GGA-PBEsol run on Ga₃PAsSb (space group P3m1, No. 156) (remark: doubtful) finished: elastic tensor component C44 = 34.11 GPa, Poisson's ratio (Hill) = 0.264, estimated Vickers hardness (empirical correlation) = 5.546 GPa, polycrystalline longitudinal elastic wave velocity vl = 4.736 km s⁻¹, transverse sound velocity vt of the polycrystalline aggregate = 2.683 km s⁻¹, θD from the mean sound velocity = 309.2 K
Stillinger-Weber (force field) run on Zn5SeTe4 (space group I-4) finished: elastic tensor component C44 = 28.18 GPa
GFN1-xTB (tight binding) run on Ge₂Sn₃Si₃ (space group R3m, No. 160) finished: elastic tensor component C44 = 21.76 GPa, highest Gamma-point phonon wavenumber of the calculated cell = 400.9 cm^-1
Stillinger-Weber (force field) run on Zn5Se2Te3 (space group R3m) finished: elastic tensor component C44 = 22.99 GPa
GGA-PBEsol run on SnPbSSe (space group R3m, No. 160) finished: elastic tensor component C44 = 51.26 GPa, Poisson's ratio (Hill) = 0.263, polycrystalline longitudinal elastic wave velocity vl = 3.788 km s⁻¹, transverse sound velocity vt of the polycrystalline aggregate = 2.148 km s⁻¹, θD from the mean sound velocity = 240.5 K
MACE-MPA-0 (machine-learned potential) run on Mg₃H₂Cl₄ (space group I4/mmm, No. 139) finished: elastic tensor component C44 = 8.37 GPa
PET-MAD-S 1.6 (machine-learned potential) run on Sn₆Cu₃Au₂Pd (space group R3, No. 146) finished: elastic tensor component C44 = 34.01 GPa, highest Gamma-point phonon wavenumber of the calculated cell = 215.2 cm^-1, formation energy referenced to the R3 phases of AuCuSn₂ and PdCuSn₂ = -5.838 meV/atom, Poisson's ratio (Hill) = 0.365, polycrystalline longitudinal elastic wave velocity vl = 3.527 km s⁻¹, transverse sound velocity vt of the polycrystalline aggregate = 1.628 km s⁻¹
MACE-MPA-0+D3(BJ) (machine-learned potential) run on AlScO₃ (space group R3c, No. 161) finished: elastic tensor component C44 = 105.7 GPa, Poisson's ratio (Hill) = 0.259, polycrystalline longitudinal elastic wave velocity vl = 8.916 km s⁻¹, transverse sound velocity vt of the polycrystalline aggregate = 5.086 km s⁻¹, θD from the mean sound velocity = 786.6 K; vs measured: AlScO3 (perovskite, Pnma): longitudinal speed of sound = 10.08 km/s (isotropic aggregate), transverse speed of sound = 5.72 km/s (isotropic aggregate)